Q: What does r2SCAN give for a silicon-for-aluminum substitution complexed with an yttrium-for-aluminum substitution (SiAl–YAl) in AlN (charge -1, C1 symmetry, atom: the defect's Si, with 4 N and 1 Al as neighbours)?
A: The single-atom spring constant k_max along the stiffest direction with all other atoms clamped is 28.3 eV/Å², the second-largest eigenvalue of the single-atom Hessian (all other atoms frozen) is 22.8 eV/Å² and the on-site force constant along the softest direction (all other atoms fixed) is 12.2 eV/Å².

Q: What does r2SCAN give for a silicon-for-indium substitution complexed with a zinc-for-indium substitution (SiIn–ZnIn) in bixbyite In2O3 (space group Ia-3) (charge 0, C1 symmetry, atom: the defect's Si, with 4 O as neighbours) (remark: the structure may be metastable in r2SCAN)?
A: The single-atom spring constant k_max along the stiffest direction with all other atoms clamped is 38.9 eV/Å², the second-largest eigenvalue of the single-atom Hessian (all other atoms frozen) is 30.8 eV/Å² and the on-site force constant along the softest direction (all other atoms fixed) is 28.2 eV/Å².